Simulation summary

DFT (PBEsol) run on AuHg2GaS4 (I-42m) finished: formation energy = -0.3 eV/atom
DFT (r2SCAN) run on Ti3Mo5 (Im-3m), lattice parameters set to V3Mo5 values finished: Poisson's ratio (Hill average) = 0.450, longitudinal speed of sound in a polycrystal = 5.763 km/s, transverse speed of sound in a polycrystal = 1.734 km/s, elastic Debye temperature = 240.1 K
mBEEF run on TaMo6 (R-3m) (remark: doubtful: it includes the strain energy of another functional's geometry) finished: energy relative to the I4/mmm structure = -0.51 meV/atom
DFT (PBEsol) run on CaAuGa6 (P4/mmm), -3% biaxial strain in the (001) plane finished: energy relative to the unstrained cell = 1.919 meV/atom, mean in-plane stress, positive in tension = -0.982 GPa
hybrid DFT (HSE06) run on NiPt3Se4 (Fmmm), lattice parameters set to NiPt3S4 values finished: calculated smallest direct gap = 1.085 eV
DFT (PBEsol) run on KAgCl3 (C2/c) finished: volume = 28 Å³/atom
DFT (PBEsol) run on La6Sn3O2 (I4/mmm) finished: volume = 28 Å³/atom
DFT (PBEsol) run on RbAlS2 (Ama2) finished: median energy of the optical transitions = 6.961 eV, energy relative to the Immm structure = -2.11 meV/atom